compound  space group  system  theory  result
TaW$_6$  -  film, in (10$\bar{1}$0) orientation,, parent-cubic {541} orientation, thickness of about 10 Å, with replacement of the outermost tungsten by niobium  hybrid DFT (HSE06)  near-Fermi-level density of states (DOS, window half-width ≈ 0.2 eV) 0.546 states/eV per atom
LuCd  -  film, in (110) orientation,, about 13 Å thick, with mercury in place of the outermost cadmium  WC  near-Fermi-level density of states (DOS, window half-width ≈ 0.2 eV) 0.771 states/eV per atom
WRh(100)  Pmma, No. 51  slab thickness = 8.8 Å  rev-vdW-DF2  near-Fermi-level density of states (DOS, window half-width ≈ 0.2 eV) 0.841 states/eV per atom
Ni$_3$Cu$_2$Ga  Cmmm, No. 65  -  HSEsol+SOC  near-Fermi-level density of states (DOS, window half-width ≈ 0.2 eV) 0.357 states/eV per atom
ZrPt$_8$  I4/mmm, No. 139  -  vdW-DF3-opt1  near-Fermi-level density of states (DOS, window half-width ≈ 0.2 eV) 0.930 states/eV per atom
MgRh$_2$Si(001)  Cmcm, No. 63  slab thickness = 17.5 Å  hybrid DFT (HSE06)  near-Fermi-level density of states (DOS, window half-width ≈ 0.2 eV) 0.331 states/eV per atom
Co2NiGa3  P-3m1  (10-10) surface, 3.5 Å film  DFT (r2SCAN)  near-Fermi-level density of states (DOS, window half-width ≈ 0.2 eV) 0.540 states/eV per atom; spin polarisation near the Fermi level 8.78 %; maximum site-projected spin moment 1.873 μ_B
Sr$_3$Au$_4$Al$_2$  C2/m, No. 12  -  HISS  near-Fermi-level density of states (DOS, window half-width ≈ 0.2 eV) 0.447 states/eV per atom